Simulation summary

[PBE] 3R-silver indium oxide: shear modulus (Hill average) = 30.98 GPa, Young's modulus (Hill average) = 84.90 GPa, elastic constant C11 = 157.2 GPa, elastic constant C12 = 64.18 GPa, elastic constant C13 = 73.93 GPa
[MACE-MPA-0 (machine-learned potential)] Ni4Ag3In3 (P2/m): shear modulus (Hill average) = 22.50 GPa, Young's modulus (Hill average) = 62.15 GPa
[PBE] ordered Sn0.5Ge0.5S (P4/mmm, no. 123) (remark: doubtful): shear modulus (Hill average) = 36.86 GPa, Young's modulus (Hill average) = 91.19 GPa, elastic constant C11 = 103.4 GPa, elastic constant C12 = 55.02 GPa, elastic constant C13 = 14.28 GPa, elastic constant C33 = 146.0 GPa
[SevenNet-0 (machine-learned potential)] Ga4PN3 (P-43m): shear modulus (Hill average) = 41.06 GPa, Young's modulus (Hill average) = 106.8 GPa, elastic constant C11 = 128.3 GPa, elastic constant C12 = 69.40 GPa, elastic constant C44 = 51.27 GPa, Poisson's ratio (Hill average) = 0.300
[SevenNet-l3i5 (machine-learned potential)] In2GaAlS6 (P-6m2): shear modulus (Hill average) = 25.05 GPa, Young's modulus (Hill average) = 67.65 GPa, elastic constant C11 = 107.6 GPa, elastic constant C12 = 76.59 GPa, elastic constant C13 = 49.92 GPa, elastic constant C33 = 112.2 GPa
[PET-OMat-S (machine-learned potential)] Ga3Al3Sb5P (P3m1, no. 156): shear modulus (Hill average) = 28.00 GPa, Young's modulus (Hill average) = 70.50 GPa, elastic constant C11 = 87.98 GPa, elastic constant C12 = 32.92 GPa, elastic constant C13 = 23.44 GPa, elastic constant C33 = 103.6 GPa
[r2SCAN] ordered Mg0.5Zn0.5O (P3m1, no. 156): shear modulus (Hill average) = 46.14 GPa, Young's modulus (Hill average) = 124.4 GPa, energy relative to the Pmc21 structure = 1.83 meV/atom
[PET-OMat-S (machine-learned potential)] ZrIr4In (F-43m): shear modulus (Hill average) = 65.61 GPa, Young's modulus (Hill average) = 179.1 GPa, elastic constant C11 = 285.6 GPa, elastic constant C12 = 188.2 GPa, elastic constant C44 = 80.09 GPa
[PBEsol] BAs (P63mc), on the lattice of BP: shear modulus (Hill average) = 157.0 GPa, Young's modulus (Hill average) = 392.6 GPa, elastic constant C11 = 499.9 GPa, elastic constant C12 = 161.5 GPa, elastic constant C13 = 113.6 GPa [experimental value: unstrained BAs (cubic, F-43m): shear modulus = 128 GPa, Young's modulus = 388 GPa (single crystal)]
[PBE+D3(BJ)] rhombohedral Bi2Se3 (R-3m): shear modulus (Hill average) = 23.88 GPa, Young's modulus (Hill average) = 59.29 GPa, elastic constant C11 = 86.37 GPa, elastic constant C12 = 23.53 GPa, elastic constant C13 = 24.27 GPa [experimental value: Bi2Se3 (R-3m): Young's modulus = 58.6 GPa (film, polycrystalline, (00l)-textured, nanoindentation)]
[MACE-MPA-0 (machine-learned potential)] ruthenium cobalt nickel silicide RuCo2NiSi8 (R3m, no. 160): shear modulus (Hill average) = 40.71 GPa, Young's modulus (Hill average) = 113.2 GPa, elastic constant C11 = 230.5 GPa, elastic constant C12 = 138.2 GPa, elastic constant C13 = 138.5 GPa, elastic constant C33 = 261.0 GPa
[SevenNet-0 (machine-learned potential)] vanadium tungsten nitride VW7N8 (P3m1, no. 156): shear modulus (Hill average) = 122.3 GPa, Young's modulus (Hill average) = 332.3 GPa, elastic constant C11 = 535.5 GPa, elastic constant C12 = 308.2 GPa, elastic constant C13 = 256.1 GPa, elastic constant C33 = 865.2 GPa
[PBEsol] strontium lead tin oxide SrPbSn2O6 (P4/mmm, no. 123): shear modulus (Hill average) = 89.92 GPa, Young's modulus (Hill average) = 227.1 GPa, elastic constant C11 = 299.0 GPa, elastic constant C12 = 90.19 GPa, elastic constant C13 = 89.77 GPa
[PET-OMat-S (machine-learned potential)] CoNi2Sn6 (Immm): shear modulus (Hill average) = 29.35 GPa, Young's modulus (Hill average) = 78.47 GPa
[PBE] Cd2ZnS3 (P3m1): shear modulus (Hill average) = 20.27 GPa, Young's modulus (Hill average) = 54.38 GPa, elastic constant C11 = 86.69 GPa, elastic constant C12 = 41.39 GPa, elastic constant C13 = 38.58 GPa
[LDA] In3P2Sb (P3m1, no. 156): shear modulus (Hill average) = 27.33 GPa, Young's modulus (Hill average) = 71.11 GPa, elastic constant C11 = 100.1 GPa, elastic constant C12 = 41.88 GPa, elastic constant C13 = 34.97 GPa, elastic constant C33 = 112.3 GPa
[r2SCAN+rVV10] magnesium lead oxide MgPbO2 (P4mm, no. 99): shear modulus (Hill average) = 16.70 GPa, Young's modulus (Hill average) = 43.09 GPa, elastic constant C11 = 125.9 GPa, elastic constant C12 = 94.27 GPa, elastic constant C13 = 15.45 GPa
[PET-OMat-S (machine-learned potential)] ZnGeN2 (R3m): shear modulus (Hill average) = 78.09 GPa, Young's modulus (Hill average) = 198.0 GPa, elastic constant C11 = 265.7 GPa, elastic constant C12 = 95.63 GPa, elastic constant C13 = 66.73 GPa, elastic constant C33 = 288.0 GPa
[PET-OMAD-S (machine-learned potential)] sulfur (Pm-3m, no. 221): shear modulus (Hill average) = 19.60 GPa, Young's modulus (Hill average) = 54.63 GPa, elastic constant C11 = 133.8 GPa, elastic constant C12 = 61.75 GPa, elastic constant C44 = 12.72 GPa [experimental value: S (Fddd): Young's modulus = 19.5 GPa; S (amorphous, glassy): shear modulus = 2.1 GPa (273 K)]
[PET-OMat-S (machine-learned potential)] TaNbRu5Co intermetallic (Pmm2, no. 25): shear modulus (Hill average) = 112.7 GPa, Young's modulus (Hill average) = 294.7 GPa
[Stillinger-Weber (force field)] cadmium mercury sulfide CdHg2S3 (Imm2, no. 44): shear modulus (Hill average) = 29.33 GPa, Young's modulus (Hill average) = 76.64 GPa, Poisson's ratio (Hill average) = 0.306, longitudinal speed of sound in a polycrystal = 3.947 km/s, transverse speed of sound in a polycrystal = 2.086 km/s, elastic Debye temperature = 237.3 K
[PBEsol] wurtzite ZnSe (P63mc): shear modulus (Hill average) = 28.10 GPa, Young's modulus (Hill average) = 73.76 GPa, elastic constant C11 = 105.7 GPa, elastic constant C12 = 50.55 GPa, elastic constant C13 = 38.21 GPa [experimental value: ZnSe (F-43m): shear modulus = 29.1 GPa; ZnSe (cubic, F-43m): Young's modulus = 67.2 GPa]
[Tersoff (force field)] 2H-germanium: shear modulus (Hill average) = 58.08 GPa, Young's modulus (Hill average) = 138.8 GPa, elastic constant C11 = 156.7 GPa, elastic constant C12 = 39.42 GPa, elastic constant C13 = 31.26 GPa, elastic constant C33 = 164.9 GPa [experimental value: Ge (Fd-3m): shear modulus = 54.5 GPa (isotropic aggregate from single-crystal elastic constants), Young's modulus = 131.9 GPa (298 K)]
[EAM (force field)] Cu3Co5 intermetallic (Pmm2, no. 25): shear modulus (Hill average) = 62.68 GPa, Young's modulus (Hill average) = 165.3 GPa, Poisson's ratio (Hill average) = 0.318, longitudinal speed of sound in a polycrystal = 5.158 km/s, transverse speed of sound in a polycrystal = 2.663 km/s, elastic Debye temperature = 394.4 K
[SevenNet-l3i5 (machine-learned potential)] KSbP2 (Fd-3m, no. 227): shear modulus (Hill average) = 23.91 GPa, Young's modulus (Hill average) = 67.17 GPa, elastic constant C11 = 134.5 GPa, elastic constant C12 = 108.4 GPa, elastic constant C44 = 35.79 GPa
[PET-MAD-S 1.6 (machine-learned potential)] CSi2 (P-3m1, no. 164): shear modulus (Hill average) = 71.85 GPa, Young's modulus (Hill average) = 182.6 GPa, elastic constant C11 = 210.6 GPa, elastic constant C12 = 37.69 GPa, elastic constant C13 = 110.8 GPa, elastic constant C33 = 335.5 GPa
[PET-MAD-S 1.6 (machine-learned potential)] Zr2Ta intermetallic (P3m1, no. 156): shear modulus (Hill average) = 14.79 GPa, Young's modulus (Hill average) = 42.40 GPa, elastic constant C11 = 156.1 GPa, elastic constant C12 = 90.08 GPa, elastic constant C13 = 73.58 GPa, elastic constant C33 = 161.4 GPa
[EAM (force field)] Zr2NiCo3 (R-3m): shear modulus (Hill average) = 64.36 GPa, Young's modulus (Hill average) = 170.2 GPa, elastic constant C11 = 254.3 GPa, elastic constant C12 = 118.4 GPa, elastic constant C13 = 108.3 GPa, elastic constant C33 = 259.4 GPa
[MACE-MPA-0 (machine-learned potential)] zirconium indium boride Zr2InB (P63/mmc, no. 194): shear modulus (Hill average) = 44.64 GPa, Young's modulus (Hill average) = 116.0 GPa, elastic constant C11 = 137.9 GPa, elastic constant C12 = 67.01 GPa, elastic constant C13 = 70.38 GPa, elastic constant C33 = 181.6 GPa
[r2SCAN] hexagonal lutetium oxide: shear modulus (Hill average) = 49.39 GPa, Young's modulus (Hill average) = 134.8 GPa, elastic constant C11 = 280.5 GPa, elastic constant C12 = 160.4 GPa, elastic constant C13 = 111.9 GPa [experimental value: Lu2O3 (Ia-3): Young's modulus = 204 GPa; Lu2O3 (Mn2O3 type, Ia-3): shear modulus = 69.31 GPa (polycrystal, 293 K, 96% dense, resonance)]
[GFN1-xTB (tight binding)] ordered Ge0.875Sn0.125 (Pmn21, no. 31): shear modulus (Hill average) = 28.26 GPa, Young's modulus (Hill average) = 74.41 GPa, Poisson's ratio (Hill average) = 0.317, Vickers hardness (empirical estimate) = 4.267 GPa, longitudinal speed of sound in a polycrystal = 4.513 km/s, transverse speed of sound in a polycrystal = 2.338 km/s
[PET-OMAD-S+D3(BJ) (machine-learned potential)] HfSnSSe3 (P3m1, no. 156): shear modulus (Hill average) = 25.68 GPa, Young's modulus (Hill average) = 64.17 GPa, elastic constant C11 = 117.4 GPa, elastic constant C12 = 30.19 GPa, elastic constant C13 = 19.34 GPa, elastic constant C33 = 48.94 GPa